Computed values

formula, space group, functional, share of polar phonons in the pure crystal's scattering of holes at 600 K [%], ratio of the best axis's peak power factor with holes at 600 K by AMSET to the worst axis's at that doping, peak power factor with holes at 600 K by AMSET along the best axis [μW/(cm K²)], conductivity with 10¹⁹ holes per cm³ at 600 K by AMSET [S/cm], mobility with 10¹⁹ holes per cm³ at 600 K by AMSET [cm²/(V s)]
chalcopyrite AgGaS2, I-42d, "AMSET without the carriers' screening of phonons (r2SCAN's bands fitted to HSE06's, with spin-orbit coupling)", 88, 1.6, 11.7, 9, 5